{"formula": "Mg₅(OH)₁₀·18H₂O", "sg": "P1", "xc": "r2SCAN", "formation enthalpy [eV atom⁻¹]": -1.3}